Computed values

With r2SCAN ΔSCF on r2SCAN+rVV10 geometries, we obtain for a Hf atom (bonded to 3 N and 5 C) of intact adsorbed HfCp(NMe2)3 on hydroxylated monoclinic HfO2(-111), with 2.3 terminal OH and 2.3 bridging OH per nm² (coverage 0.76 per nm²) (remark: not checked against measurements; less sure for a transition metal in a compound) a hafnium 4f7/2 binding energy minus that of hafnium bonded to 3 nitrogen and 5 carbon atoms in gaseous HfCp(NMe2)3 of 0.78 eV, an initial-state part of the Hf 4f7/2 shift (relative to Hf bonded to 3 N and 5 C in gaseous HfCp(NMe2)3) of 1.65 eV and a final-state (screening) part of the Hf 4f7/2 shift (relative to Hf bonded to 3 N and 5 C in gaseous HfCp(NMe2)3) of -0.87 eV.